First-principles data

HSE06 on r2SCAN geometries run on In-Ga-Zn oxide (amorphous, 2:3:1 metal atomic ratio), O atom (bonded to 3 In and 1 Zn; 3.69 Å from the defect) at an O vacancy holding one H (charge -1; as H on metal; the missing O was bonded to 1 In, 1 Ga and 1 Zn; nearest metals In at 1.8 Å, Zn at 2.1 Å, Ga at 2.3 Å, In at 3.2 Å and In at 3.3 Å) (remark: such values missed their lab check; a learned potential made the glass; it may ionize in a larger cell; metals trap two of the electrons, and in HSE06 such forms are almost never as stable as charge +1; includes a lasting rearrangement of the glass) finished: quadrupole coupling C_Q of ¹⁷O = -3.95 MHz
DFT (r2SCAN) run on amorphous In-Ga oxide (In:Ga = 3:1), O atom (bonded to 2 In and 1 Ga; 3.21 Å from the defect) at interstitial H (charge -1; as a hydroxyl; nearest metals Ga at 2.7 Å, Ga at 2.7 Å, In at 2.8 Å, In at 2.8 Å and Ga at 3.2 Å) (remark: such values missed their lab check; a learned potential made the glass; metals trap two of the electrons, and in HSE06 such forms are almost never as stable as charge +1; includes a lasting rearrangement of the glass) finished: quadrupole coupling C_Q of ¹⁷O = 5.06 MHz, field-gradient asymmetry η = 0.33
LAK on r2SCAN geometries run on amorphous In-Zn oxide (In:Zn = 5:1), O atom (bonded to 3 In and 1 Zn at 1.92 to 2.20 Å), defect-free, quenched sample 6 (remark: such values missed their lab check; a learned potential made the glass) finished: quadrupole coupling C_Q of ¹⁷O = 2.03 MHz
DFT (r2SCAN) run on a-In-Ga-O (cation ratio In:Ga = 2:1), O atom (bonded to 3 In and 1 Ga; 3.74 Å from the defect) at an O vacancy (charge +2; the missing O was bonded to 4 In; nearest metals In at 1.8 Å, In at 2.3 Å, In at 2.5 Å, In at 2.8 Å and Ga at 3.5 Å) (remark: such values missed their lab check; a learned potential made the glass; includes a lasting rearrangement of the glass) finished: quadrupole coupling C_Q of ¹⁷O = 3.06 MHz, field-gradient asymmetry η = 0.69
LAK on r2SCAN geometries run on a-In-Ga-O (cation ratio In:Ga = 1:2), O atom (bonded to 1 In and 2 Ga; 2.96 Å from the defect) at an O vacancy (charge +2; the missing O was bonded to 1 In and 2 Ga; nearest metals Ga at 2.0 Å, Ga at 2.1 Å, In at 2.2 Å, Ga at 3.3 Å and Ga at 3.5 Å) (remark: such values missed their lab check; a learned potential made the glass) finished: quadrupole coupling C_Q of ¹⁷O = 4.99 MHz
HSE06 on r2SCAN geometries run on In-Ga-Zn oxide (amorphous, 1:4:1 metal atomic ratio), O atom (bonded to 1 In and 2 Ga; 3.79 Å from the defect) at an O vacancy holding one H (charge -1; as H on metal; the missing O was bonded to 1 In and 3 Ga; nearest metals Ga at 1.8 Å, Ga at 2.0 Å, In at 2.5 Å, Ga at 2.5 Å and Ga at 3.1 Å) (remark: such values missed their lab check; a learned potential made the glass; metals trap two of the electrons, and in HSE06 such forms are almost never as stable as charge +1) finished: quadrupole coupling C_Q of ¹⁷O = 4.12 MHz
DFT (r2SCAN) run on a-In-Zn-O (cation ratio In:Zn = 1:5), O atom (bonded to 2 In and 1 Zn; 3.15 Å from the defect) at an O vacancy (charge +2; the missing O was bonded to 2 In and 2 Zn; nearest metals In at 2.4 Å, In at 2.5 Å, Zn at 2.6 Å, Zn at 2.6 Å and Zn at 3.4 Å) (remark: such values missed their lab check; a learned potential made the glass) finished: quadrupole coupling C_Q of ¹⁷O = 5.21 MHz, field-gradient asymmetry η = 0.38
LAK on r2SCAN geometries run on In-Ga-Zn oxide (amorphous, 5:1:6 metal atomic ratio), O atom (bonded to 2 In and 2 Zn at 1.95 to 2.31 Å), defect-free, quenched sample 6 (remark: such values missed their lab check; a learned potential made the glass) finished: quadrupole coupling C_Q of ¹⁷O = -2.70 MHz